Q: What does r2SCAN give for KBeB₃N₄ [P1]?
A: The net magnetization is 0.00 μB per atom.

Q: What does r2SCAN+rVV10 give for barium monoferrite (BaFe₂S₄) [I4/m]?
A: The net magnetization is 0.00 μB per atom.

Q: What does PBE give for intermetallic NbV₂ [Fd3̄m]?
A: The net magnetization is 0.00 μB per atom.

Q: What does r2SCAN+rVV10 give for BaTiSe₃ (barium titanium selenide) [Cmc2₁]?
A: The net magnetization is 0.00 μB per atom.

Task: estimate the r2SCAN+rVV10 result for cubic antiperovskite K₃OI.
Answer: net magnetization 0.00 μB per atom

Task: estimate the r2SCAN result for intermetallic LaHg₃ [P6₃/mmc].
Answer: net magnetization 0.00 μB per atom

Q: What does PBEsol give for the barium palladium bismuth antimonide BaPdBiSb [Cmcm]?
A: The net magnetization is 0.00 μB per atom.

Task: estimate the r2SCAN+rVV10 result for the lithium mercury bromide Li₂HgBr₄ [Pmn2₁].
Answer: net magnetization 0.00 μB per atom

Q: What does r2SCAN+rVV10 give for K2Na6Ni3Ga4 [C2/m]?
A: The net magnetization is 0.00 μB per atom.

Q: What does r2SCAN+rVV10 give for chalcopyrite AGSe [I4̄2d]?
A: The net magnetization is 0.00 μB per atom.

Q: What does r2SCAN+rVV10 give for MnO(H₂AsO₄)(OH) [P2₁] (remark: the magnetic order is undecided)?
A: The net magnetization is 0.27 μB per atom.

Task: estimate the r2SCAN+D4 result for AgCO₂ (silver(I) oxalate) [P2₁/c].
Answer: net magnetization 0.00 μB per atom

Q: What does r2SCAN give for intermetallic CaPd₃Be [Pm3̄m]?
A: The net magnetization is 0.00 μB per atom.

Q: What does r2SCAN give for Pd₅SiBi [P4/mmm]?
A: The net magnetization is 0.00 μB per atom.

Q: What does r2SCAN give for intermetallic BaTi₃Bi₄ [Fmmm]?
A: The net magnetization is 0.00 μB per atom.

Task: estimate the r2SCAN+rVV10 result for RbSbB₆O₁₂ [R3̄].
Answer: net magnetization 0.00 μB per atom